DFT results

Hf3Mn2Co7 in R-3m
functional: r2SCAN
sizes of spin moments (with spin-orbit coupling, Hf): 0.31 μB
sizes of spin moments (with spin-orbit coupling, Mn): 3.10 μB
net spin moment (with spin-orbit coupling): 14.27 μB per formula unit

intermetallic SrZn2In in Pmma
functional: r2SCAN
colour CIELAB (L*): 84
colour CIELAB (a*): -1
colour CIELAB (b*): 1
colour CIELAB (C*): 1

Ca2Mg2NiAs3 in P63/mmc
functional: r2SCAN
field gradient Vzz (Ca): -0.57 ×10²¹ V/m²
field gradient's asymmetry (Ca): 0.00
quadrupole coupling size (Ca): 0.566 MHz
highest NQR line (Ca): 0.121 MHz
field gradient Vzz (Mg): 0.57 ×10²¹ V/m²
field gradient's asymmetry (Mg): 0.00

TaNi2Al3 in P4/mmm
functional: r2SCAN
elastic constant (C11): 287 GPa
elastic constant (C12): 106 GPa
elastic constant (C13): 142 GPa
elastic constant (C33): 220 GPa
elastic constant (C44): 134 GPa
elastic constant (C66): 89.1 GPa

C7H7NO in P21/c
functional: r2SCAN+rVV10
field gradient Vzz (O): -15.1 ×10²¹ V/m²
field gradient's asymmetry (O): 0.04
quadrupole coupling size (O): 9.33 MHz
highest NQR line (O): 2.80 MHz
field gradient Vzz (N): -3.85 ×10²¹ V/m²
field gradient's asymmetry (N): 0.30

intermetallic Y3Ag2Au in P-3m1
functional: r2SCAN
plasma frequency: 4.64 eV
rms Fermi velocity: 5.91 ×10⁵ m/s
resistivity times mean free path: 13.8 ×10⁻¹⁶ Ω m²
lowest plasma frequency: 4.54 eV
highest plasma frequency: 4.70 eV
resistivity times mean free path along best axis: 13.6 ×10⁻¹⁶ Ω m²

Pb2MnCl6 in P42/mnm
functional: r2SCAN+U+rVV10 shifted to the HSE06 gap
refractive index at long wavelengths: 1.97
electronic permittivity: 3.87
refractive index at 589 nm: 2.03
birefringence at long wavelengths: 0.044
birefringence at 589 nm: 0.046
Abbe number: 21

Na4LiOsO6 in C2/m
functional: r2SCAN
distance to the next valence band of its spin: 1.16 eV

BaIrAl9 in P63/mmc
functional: r2SCAN
remark: metallic, and in good metals electrons carry most of the heat
bulk over shear modulus: 2.02
longitudinal sound speed: 5.39 km/s
transverse sound speed: 2.94 km/s
mean sound speed: 3.28 km/s
Debye temperature: 366 K
minimum lattice thermal conductivity: 0.88 W/(m K)

KPuVCl6 (potassium plutonium vanadium chloride) in P-31c
functional: r2SCAN+U
volume: 30.3 Å³ per atom

Na4CmO4 in C2/m
functional: r2SCAN
electrons per atom (filled shells, Cm 6d): 1.5
band centre from the valence band top (filled shells, Cm 6d): -2.84 eV
electrons per atom (filled shells, Cm 5f): 6.9
band centre from the valence band top (filled shells, Cm 5f): -1.77 eV
electrons per atom (filled shells, O 2p): 5.0
band centre from the valence band top (filled shells, O 2p): -2.17 eV

SrCa2V2O8 (strontium calcium vanadium oxide) in R-3
functional: r2SCAN
electron mass (in the ab plane): 6.3 m_e
electron mass (along c): 5.4 m_e

Y6GeTe3S2 in C2/m
functional: r2SCAN+rVV10
mean Bader basin volume (Y): 16.4 Å³
mean Bader basin volume (Ge): 34.3 Å³
mean Bader basin volume (Te): 39.2 Å³
mean Bader basin volume (S): 28.5 Å³

orthorhombic perovskite samarium orthoferrite
functional: r2SCAN+U
elastic constant (C44): 94.4 GPa
elastic constant (C55): 82.4 GPa
elastic constant (C66): 116 GPa

intermetallic VMo4Ir5 in P4/mmm
functional: r2SCAN
volume: 14.5 Å³ per atom

LaPd4P2 (lanthanum palladium phosphide) in P42/mnm
functional: r2SCAN
colour CIELAB (L*): 75
colour CIELAB (a*): 3
colour CIELAB (b*): 0.00
colour CIELAB (C*): 3

Sr2IO6 in P4/mnc
functional: r2SCAN
states at the Fermi level: 0.12 per eV per atom

Ba3In2O5F2 in I4/mmm
functional: r2SCAN shifted to the HSE06 gap
refractive index at 589 nm (across c): 1.90
refractive index at 589 nm (along c): 1.87

intermetallic Nb2VPd in P4/mmm
functional: r2SCAN
elastic constant (C11): 247 GPa
elastic constant (C12): 164 GPa
elastic constant (C13): 164 GPa
elastic constant (C33): 229 GPa
elastic constant (C44): 24.0 GPa
elastic constant (C66): 22.4 GPa

6H-B Ba3NiSb2O9
functional: r2SCAN+U
calculated least direct gap: 1.53 eV
calculated band gap with spin-orbit coupling: 1.53 eV

Fr2BaNb2O7 (francium barium niobium oxide) in C2/m
functional: r2SCAN
electron mass (along a): 0.48 m_e
electron mass (along b): 0.68 m_e

intermetallic Rh5BeGa4 in P4/mmm
functional: r2SCAN
mean Bader charge (Rh): -0.85 e
mean Bader charge (Be): 1.51 e
mean Bader charge (Ga): 0.69 e

Hf3ZnN (hafnium zinc nitride) in C2/m
functional: r2SCAN
absorption of a small sphere in water (400 to 700 nm): 14 μm²/μm³
absorption of a small sphere in water (700 to 1350 nm): 4.9 μm²/μm³

intermetallic YRhIn4 in Cmcm
functional: r2SCAN
interband ε2 (3 eV): 16
interband ε2 (5 eV): 7.8